Computed values

Q: What does SCAN give for Ti2Mg (I4/mmm)?
A: The formation enthalpy is 0.0 eV atom⁻¹.

Q: What does revTPSS give for BaAs2Bi (C2/m) (remark: doubtful: it includes the strain energy of another functional's geometry)?
A: The formation enthalpy is -0.6 eV atom⁻¹.

Task: estimate the r²SCAN result for MgLuAlO4 (Imma).
Answer: formation enthalpy -3.3 eV atom⁻¹

Q: What does r²SCAN give for aluminum monoxycarbide (P-4m2)?
A: The formation enthalpy is -1.5 eV atom⁻¹.

Q: What does r²SCAN give for rubidium hexafluoroantimonate (R-3)?
A: The formation enthalpy is -2.8 eV atom⁻¹.

Q: What does PBEsol give for CaRh3GaGe (P-6m2)?
A: The formation enthalpy is -0.7 eV atom⁻¹.

Task: estimate the optB88-vdW result for Hg8S6TeSe (Pm).
Answer: formation enthalpy -0.4 eV atom⁻¹

Q: What does PBEsol give for MgMnNi4Au2N2 (I4/mmm) (remark: not the ground state)?
A: The formation enthalpy is -0.3 eV atom⁻¹.

Q: What does optB86b-vdW give for NbBSe (R-3m)?
A: The formation enthalpy is -0.9 eV atom⁻¹.

Q: What does r²SCAN give for Ta4CN (P-3m1)?
A: The formation enthalpy is -0.8 eV atom⁻¹.

Task: estimate the r²SCAN result for Ca2Rh3Zn (R-3m).
Answer: formation enthalpy -0.5 eV atom⁻¹

Task: estimate the r²SCAN+rVV10 result for SrZnPd2Ga (I-4m2).
Answer: formation enthalpy -0.6 eV atom⁻¹